{"compound": "H atom in an interstitial position near the boundary between orthorhombic Hf0.5Zr0.5O2(100) and amorphous Al2O3", "system": "0.2 Å inside o-Hf0.5Zr0.5O2 from interface #2, 1 O neighbours at charge +1, 1 Al neighbours at charge -1", "method": "hybrid DFT (HSE06)", "remark": "one site in one model; a metastable level; the H stays a proton, with its electrons on the stack's own atoms; this method missed its lab check; includes rebonding", "vertical 0→+1 CTL above the VBM of o-Hf0.5Zr0.5O2 [eV]": 3.34, "E_rel (q: 0 → +1, after the vertical transition) [eV]": 1.71, "ΔQ (+1/0) [amu^½ Å]": 8.9}